a mean-field microkinetic model on rev-vdW-DF2 (worse than guessing on published processes) run on thermal ALD of Ni2Si on Ni-terminated δ-Ni2Si(100) (axes b < a < c) from NiCp(NO), then Si2H6, doses: 10 Pa for 2 s then 100 Pa for 10 s, with 5 s purges (remark: this model missed its lab check; the precursor already loosens a ligand as it lands; the model has no sink for the precursor's carbon, so any that stays limits growth; saturation is unsure, as dense layers rebuild the surface; self-limited growth, off the film's composition) finished: net Si deposition per ALD cycle at 200 °C = 10 atoms/nm²
r²SCAN run on HfN (Fm-3m), Ga on N's site, rich limits set by the pure elements or spontaneous vacancies, ignoring other compounds (remark: not checked against measurements) finished: defect formation energy of dissolved Ga, Hf-rich chemical potentials, bulk Ga reference = 3.49 eV, defect formation energy of dissolved Ga, N-rich chemical potentials, bulk Ga reference = 4.38 eV